{"formula": "Cl atom loss from gaseous C2Cl4 to form CCl2CCl", "case": "parent molecule: tetrachloroethylene", "xc": "CCSD(T)//ωB97X-D3(BJ)", "remark": "not checked against measurements", "bond strength (BDE, 0 K) [eV]": 3.79}
{"formula": "H atom loss from gaseous BH(OH)2 to form B(OH)2", "xc": "CCSD(T)//ωB97X-D3(BJ)", "remark": "not checked against measurements", "bond strength (BDE, 0 K) [eV]": 4.53}
{"formula": "the gas-phase dissociation Ir(EtCp)(cod) → Ir(cod) + EtCp", "case": "cod: 1,5-cyclooctadiene", "xc": "r2SCAN-D4//ωB97X-D3(BJ)", "remark": "not checked against measurements", "bond strength (BDE, 0 K) [eV]": 4.79}
{"formula": "the gas-phase dissociation TeH(SH) → Te(SH) + H", "xc": "ωB97M-V//ωB97X-D3(BJ)", "remark": "not checked against measurements", "bond strength (BDE, 0 K) [eV]": 2.56}
{"formula": "H atom loss from gaseous ZrHCl to form ZrCl", "xc": "CCSD(T)//ωB97X-D3(BJ)", "remark": "not checked against measurements; a ground state's spin is unsure", "bond strength (BDE, 0 K) [eV]": 3.17}
{"formula": "I atom loss from gaseous SnClI3 to form SnClI2", "xc": "r2SCAN-D4//ωB97X-D3(BJ)", "remark": "not checked against measurements", "bond strength (BDE, 0 K) [eV]": 2.21}
{"formula": "the gas-phase dissociation Al(O2CH)2 → Al(O2CH) + O2CH", "xc": "B2GP-PLYP-D3(BJ)//ωB97X-D3(BJ)", "remark": "not checked against measurements", "bond strength (BDE, 0 K) [eV]": 4.03}
{"formula": "gas-phase dissociation BF3(NCMe) → BF3 + MeCN", "case": "NCMe: acetonitrile", "xc": "PBE0-D3(BJ)//ωB97X-D3(BJ)", "remark": "not checked against measurements", "bond strength (BDE, 0 K) [eV]": 0.34}
{"formula": "Br atom loss from gaseous SnBr3 to form SnBr2", "xc": "r2SCAN-D4//ωB97X-D3(BJ)", "remark": "not checked against measurements", "bond strength (BDE, 0 K) [eV]": 1.64}
{"formula": "Br atom loss from gaseous InHBr2 to form InHBr", "xc": "CCSD(T)//ωB97X-D3(BJ)", "remark": "not checked against measurements", "bond strength (BDE, 0 K) [eV]": 3.39}
{"formula": "reaction Ru(CO)3(N2)(g) → Ru(CO)3(g) + N2(g)", "xc": "r2SCAN-D4//ωB97X-D3(BJ)", "remark": "not checked against measurements", "bond strength (BDE, 0 K) [eV]": 1.00}
{"formula": "gas-phase dissociation SeEtF → SeEt + F", "xc": "B2GP-PLYP-D3(BJ)//ωB97X-D3(BJ)", "remark": "not checked against measurements", "bond strength (BDE, 0 K) [eV]": 3.41}
{"formula": "gas-phase fragmentation of C2H2 into two identical CH units", "case": "parent molecule: acetylene", "xc": "ωB97M-V//ωB97X-D3(BJ)", "remark": "not checked against measurements", "bond strength (BDE, 0 K) [eV]": 9.81}
{"formula": "gas-phase dissociation LaMe2(OH) → LaMe2 + OH", "xc": "CCSD(T)//ωB97X-D3(BJ)", "remark": "not checked against measurements", "bond strength (BDE, 0 K) [eV]": 5.33}
{"formula": "the gas-phase dissociation AlCl(NH3) → AlCl + NH3", "xc": "CCSD(T)//ωB97X-D3(BJ)", "remark": "not checked against measurements", "bond strength (BDE, 0 K) [eV]": 0.44}
{"formula": "I atom loss from gaseous SiCl3I to form SiCl3", "xc": "CCSD(T)//ωB97X-D3(BJ)", "remark": "not checked against measurements", "bond strength (BDE, 0 K) [eV]": 3.06}